According to AM05, Ag9 Au1 Bi1 In1 in P3m1, no. 156 (remark: doubtful) has a density of states within about 0.4 eV of the Fermi level of 0.249 states/eV per atom.